Computed values

With r²SCAN, we obtain for Ge8S3Se2Te3 (space group C2/m) (under an applied pressure of 1.5 GPa) a cell parameter a of 26.31 angstrom, a cell parameter along the b axis of 3.987 angstrom, a unit cell dimension c of 6.924 angstrom, a crystallographic density Dx of 5.596 g/cm^3, a mean nearest-neighbour (NN) spacing of 2.660 angstrom and a min. Te–1NN distance of 2.838 angstrom.
With optB88-vdW, we obtain for WReS2Se2 (space group P-6m2) (+2.25% biaxial strain in the (0001) plane, other dimensions held) a density of states within about 0.2 eV of the Fermi energy of 0.649 states/eV per atom, a strain-induced change in total energy of 11.23 meV per atom and a mean biaxial stress (tension positive) of 3.242 GPa.
With PBE, we obtain for Sn4GeSi3 (space group Pm) (uniaxial [010] strain of -3%, laterally clamped) a mean nearest-neighbour (NN) spacing of 2.544 angstrom, a min. Si–1NN distance of 2.425 angstrom and a longest Si–X distance (X = first-shell neighbor) of 2.719 angstrom.
Calculations on a nanosheet of ZrWS4 with PBE yield a density of states within about 0.2 eV of the Fermi energy of 0.547 states/eV per atom.
With r²SCAN+rVV10, we obtain for GaInNAs (space group R3m) ([0001], [1-100] shear strain component = +3.38%) a calculated band gap of 0.00 eV.
Calculations on Ba2TaSnO6 (space group P4/mmm) (+3% biaxial strain in the (001) plane) with SevenNet-0 (machine-learned potential) yield an atomic volume of 15.3 Å^3/atom.
With r²SCAN, we obtain for Y2PN (space group P4/mmm) a c44 of 74.77 GPa, an isotropic Poisson ratio (VRH) of 0.198, a vL (polycrystal) of 6.789 km/s, a transverse wave speed cT in a polycrystalline solid of 4.166 km/s and a Debye temperature ΘD from the average sound velocity of 512.8 K.
With LDA, we obtain for InKOSe (space group Pmm2) (ε_[100] = -2.4%, uniaxial) a density of states within about 0.2 eV of the Fermi energy of 0.199 states/eV per atom, an average electron speed at the Fermi level of 3.606 10⁵ m/s, a strain-induced change in total energy of 3.626 meV per atom and a longitudinal stress in uniaxial tension (+) or compression (−) of -2.003 GPa.
With PET-OMAD-S (machine-learned potential), we obtain for TiCdAs2 (space group R3m) (remark: without LO-TO splitting) an ω_max(Γ) of 303 cm^-1.
With LDA+SOC, we obtain for SnGe (space group P6_3mc) (remark: doubtful: it includes the strain energy of another functional's geometry) a heat of formation of 0.04 eV per atom.
Calculations on Co3Mn3AsP2 (space group P-62m) ([1-100], [11-20] shear strain component = +4.5%) with PBE yield a density of states at the Fermi energy of 0.479 states/eV per atom, a near-EF spin polarization of -44.25 %, a maximum site-projected spin moment of 2.893 μB, a strain-induced change in total energy of 6.660 meV per atom and a tangential stress of 3.988 GPa.
Calculations on Al2GaScO6 (space group R3) with PBE yield a calculated lowest direct band-gap energy E_dir of 4.831 eV.
With PET-MAD-S 1.6 (machine-learned potential), we obtain for Ti2TaCu3 (space group P3m1) an atomic volume of 14.7 Å^3/atom.
Calculations on SnSiO4 (space group Pc) (+2% biaxial strain in the (001) plane) with r²SCAN yield a longest Sn–X distance (X = first-shell neighbor) of 2.165 angstrom and an ε⊥ (normal to the (001) plane) of -0.742 %.
Calculations on HfMnO3 (space group R3c) ((0001) biaxial strain, ε∥ = +1.5%, ε⊥ = 0) with PBEsol+U yield a total magnetic moment per atom of 0.00 μ_B/atom.
Calculations on MoZrGeSi3 (space group Amm2) (ε_[100] = -1.5%, uniaxial) with PBE yield a calculated band gap of 0.00 eV.
Calculations on Ga8P3NAs4 (space group R3m) ((0001) in-plane biaxial strain of +1.5%) with PBEsol+D3 (remark: doubtful: it includes the strain energy of another functional's geometry) yield a strain-induced change in total energy of 0.061 meV per atom.
With PBEsol, we obtain for SnK2GeCl6 (space group P4/mmm) an atomic volume of 30.3 Å^3/atom.
Calculations on ZrCS (space group C2/m) ((001) in-plane biaxial strain of +2%) with PBE yield a cell parameter a of 8.184 angstrom, a cell parameter along the b axis of 3.651 angstrom, a unit cell dimension c of 6.671 angstrom, a crystallographic density Dx of 4.814 g/cm^3, a mean nearest-neighbour (NN) spacing of 1.926 angstrom and a min. Zr–1NN distance of 2.310 angstrom.
With AM05, we obtain for rock-salt GeTe a calculated band gap of 0.18 eV. In the lab, GeTe (R3m) shows an optical gap of 0.8 eV (crystalline, approximate absorption edge, probably Burstein-shifted above the true gap).
Calculations on AlBN2 (space group P-4m2) ((001) in-plane biaxial strain of -3.6%) with LDA yield an atomic volume of 7.5 Å^3/atom.
Calculations on fluorite-type CoSi2 (space group Fm-3m) (ε_[111] = +1%, uniaxial) with GFN1-xTB (tight binding) yield a minimum optical phonon frequency ω_min at the Γ point (imaginary modes negative) of 301.8 cm^-1.
With rev-vdW-DF2, we obtain for GeBi2Sb2Te7 (space group P-3m1) ((0001) biaxial strain, ε∥ = +1%, ε⊥ = 0) a strain-induced change in total energy of 1.558 meV per atom and a mean biaxial stress (tension positive) of 0.920 GPa.
With LDA, we obtain for PtWS2Se2 (space group C2/m) an atomic volume of 19.3 Å^3/atom.
Calculations on TaK3O8 (space group I-42m) ((001) in-plane biaxial strain of +0.75%) with r²SCAN+D3(BJ)-ATM (remark: doubtful) yield a direction-averaged hole mass mh (harmonic mean) of 3.898 m₀.
With PBE, we obtain for Heusler SnCo2Ti a cell parameter a of 6.091 angstrom, a crystallographic density Dx of 8.362 g/cm^3 and a mean nearest-neighbour (NN) spacing of 2.637 angstrom. In the lab, it shows a = 6.07 Å (L2_1) and a density of 8.49 g/cm³ (AlCu2Mn type, X-ray density).
Calculations on TeI2 (space group P4_2/mnm) (lattice fixed to that of SeI2) with r²SCAN+D3(BJ) yield a calculated band gap of 0.42 eV.
With HSE06@PBE, we obtain for Ag2TeO3 (space group C2/m) (ε_[100] = -2%, uniaxial) a calculated lowest direct band-gap energy E_dir of 2.503 eV.
With LAK, we obtain for AlGaSb2 (space group P3m1) (ε_[1-100] = +1.5%, uniaxial) a calculated band gap of 0.67 eV.
With PBE, we obtain for InY3N4 (space group R-3m) (under an applied pressure of 20 GPa) a calculated lowest direct band-gap energy E_dir of 1.295 eV.
Calculations on RuHfSr2O6 (space group C2/m) with PBE yield a cell parameter a of 9.866 angstrom, a cell parameter along the b axis of 5.698 angstrom, a unit cell dimension c of 5.736 angstrom, a crystallographic density Dx of 6.960 g/cm^3, a mean nearest-neighbour (NN) spacing of 2.124 angstrom and a β (conventional cell) of 125.4 °.
Calculations on MoWS2Se2 (space group P-6m2) ((0001) in-plane biaxial strain of +1%) with GFN1-xTB (tight binding) (remark: doubtful: it relaxed to a cell whose proportions differ from the given one's by over 8%) yield a strain-induced change in total energy of 2.159 meV per atom and a mean biaxial stress (tension positive) of 1.869 GPa.